Q: What does r²SCAN give for a neutral Fe vacancy (VFe) (next to 4 Fe and 4 Sn) in Fe$_{3}$Sn (Fm-3m, No. 225) (32 atoms per supercell)?
A: The average DOS within approximately ±0.4 eV of the Fermi level is 0.705 states/eV per atom, the spin polarization ratio near the Fermi energy is -52.99 %, the net spin magnetization integrated over the cell is 56.44 Bohr magnetons and the maximum site-projected spin moment is 2.802 Bohr magnetons.